DFT results

DFT-PBEsol run on MnAg₂ in #129, cell parameters taken from TiAg₂ finished: density of states within about 0.2 eV of the Fermi level = 0.445 states/eV per atom, spin polarisation near the Fermi level = -1.43 %, largest spin moment on one atom = 3.397 μB